compound & system & method & remark & result \\
\hline
amorphous HfO2 with 6.7×10¹⁴ OH/cm² & tetrakis(dimethylamido)hafnium adsorbed on a full inhibitor layer of hexanethiol (bound by HexSH + OH* → C6H13S* + H2O; 4.2 per nm²), 1.19 nm² supercell, gas pressure 10 Pa & transition-state theory on r2SCAN+rVV10 & not checked against measurements; one patch of a glass that a learned potential made; with estimated vibrations & log10 θ_eq of the intact molecule at 250 °C, neglecting reactions -8.9 \\
non-crystalline InGaZnO4 & Ga atom (bonded to 5 O; 3.43 Å from the defect) at an O vacancy holding two H (charge 0; as two H on metals; the missing O was bonded to 2 In, 1 Ga and 1 Zn; nearest metals Ga at 2.1 Å, In at 2.2 Å, Zn at 2.3 Å, In at 2.5 Å and Zn at 3.2 Å) & r2SCAN & not checked against measurements; a learned potential made the glass; with the core hole its sign may differ & initial-state ΔBE(Ga 1s) vs. the Ga mean in the defect-free film 0.60 eV; initial-state chemical shift of the Ga 1s XPS binding energy from the same atom's defect-free value 0.00 eV \\